Computed values

β-Si<sub>3</sub>N<sub>4</sub>(0001) slab terminated by 6.0 OH and 6.0 NH per square nanometer of surface, N atom (in C8H25N4Ti; bonded to 2 C and Ti; one of 3 alike) of reacted Ti(NMe2)4 (turned into C8H25N4Ti (with H from the slab, on O)), coverage 0.67 × 10¹⁴ cm⁻² by r²SCAN ΔSCF on r²SCAN+rVV10 geometries (remark: its lab check passed, but had no case like this; the surface is metastable, as it has a lower form; other products may be lower) -> core-level N 1s binding energy (from the vacuum level of the adsorbate-free surface, calibrated to one measured line) 402.91 eV, core-level N 1s binding-energy shift (relative to the substrate's own line) 0.08 eV, initial-state part of the N 1s shift (relative to the substrate's own line) 0.01 eV, final-state (screening) part of the N 1s shift (relative to the substrate's own line) 0.07 eV
amorphous InGaZnO<sub>4</sub> with 6.9 OH groups/nm², N atom (in C6H18N3Ta; bonded to 2 C and Ta; N-C 1.46 Å, N-Ta 1.94 Å) of the adsorbed product of the step O-H* + O-Ta(NMe2)4* → (O)2Ta(NMe2)3* + HNMe2 (earlier: Ta(NMe2)5 binds at O-H and loses NMe2 as HNMe2), coverage 0.86 × 10¹⁴ cm⁻² by r²SCAN ΔSCF on r²SCAN+rVV10 geometries (remark: its lab check passed, but had no case like this; one small patch, and a learned potential made the glass; the surface is metastable, as it has a lower form; the product may have lower forms) -> core-level N 1s binding energy (from the vacuum level of the adsorbate-free surface, calibrated to one measured line) 403.92 eV
silanol-terminated SiO<sub>2</sub> (α-cristobalite, (101) face) with 4.9 single ≡Si–OH sites per nm², N atom (in CH5InN; bonded to 2 H and In; accepting an H bond from O) of the adsorbed product of the step O-InMe2* + NH3 → O-InMe(NH2)* + CH4 (earlier: InMe3 binds at O-H and loses Me as CH4), coverage 0.61 × 10¹⁴ cm⁻² by HSE06 ΔSCF on r²SCAN+rVV10 geometries (remark: its lab check passed, but had no case like this; the product may have lower forms) -> core-level N 1s binding energy (from the vacuum level of the adsorbate-free surface, calibrated to one measured line) 404.37 eV
fluorinated monoclinic HfO2(001), with 7.6 bridging F per nm², N atom (bonded to 2 C and Si) of intact adsorbed SiMe2(NMe2)2, coverage 0.95 per nm² by PBEsol ΔSCF on r²SCAN+rVV10 geometries (remark: its lab check passed, but had no case like this; one of several forms of this termination; the surface is metastable, as it has a lower form) -> core-level N 1s binding energy (from the vacuum level of the adsorbate-free surface, calibrated to one measured line) 404.23 eV
amorphous Al<sub>2</sub>O<sub>3</sub> with 7.2 OH groups/nm², N atom (in C11H24N3Zr; bonded to 2 C and Zr; accepting an H bond from O; one of 2 alike) of reacted ZrCp(NMe2)3 (turned into C11H24N3Zr (with H from the slab, on O)), coverage 0.45 × 10¹⁴ cm⁻² by HSE06 ΔSCF on r²SCAN+rVV10 geometries (remark: its lab check passed, but had no case like this; one small patch, and a learned potential made the glass; the surface is metastable, as it has a lower form; other products may be lower) -> core-level N 1s binding energy (from the vacuum level of the adsorbate-free surface, calibrated to one measured line) 402.97 eV
clean (10-10) surface of AlN, surface N atom (bonded to 3 Al, and to Ta of the adsorbate; 0.1 Å above the adsorbate-free surface's top heavy atom) beside reacted TaCl5 (split into Cl4Ta (on Al and N) and Cl (on Al)), coverage 1.08 × 10¹⁴ cm⁻² by HSE06 ΔSCF on r²SCAN+rVV10 geometries (remark: its lab check passed, but had no case like this; other products may be lower) -> core-level N 1s binding energy (from the vacuum level of the adsorbate-free surface, calibrated to one measured line) 401.65 eV, core-level N 1s binding-energy shift (relative to the substrate's own line) 0.53 eV
hydroxylated β-Ga<sub>2</sub>O<sub>3</sub>(010) at a terminal OH coverage of 5.8 nm⁻² and a bridging OH coverage of 5.8 nm⁻², N atom (in C11H25HfN3; bonded to H, 2 C and Hf) of reacted HfCp(NMe2)3 (turned into C11H25HfN3 (with H2 from the slab, on O)), coverage 0.73 × 10¹⁴ cm⁻² by PBEsol ΔSCF on r²SCAN+rVV10 geometries (remark: its lab check passed, but had no case like this; other products may be lower) -> core-level N 1s binding energy (from the vacuum level of the adsorbate-free surface, calibrated to one measured line) 405.64 eV
(111) surface of TiN with a full NH overlayer where the next nitrogen layer would lie, surface N atom (bonded to 3 Ti, and to C of the adsorbate; 0.2 Å above the adsorbate-free surface's top heavy atom) beside intact adsorbed CO, coverage 1.08 × 10¹⁴ cm⁻² by RPBE ΔSCF on r²SCAN+rVV10 geometries (remark: its lab check passed, but had no case like this; an idealized termination; a bond of the surface opens) -> core-level N 1s binding energy (from the Fermi level, calibrated to one measured line) 399.12 eV, core-level N 1s binding-energy shift (relative to the substrate's own line) 1.90 eV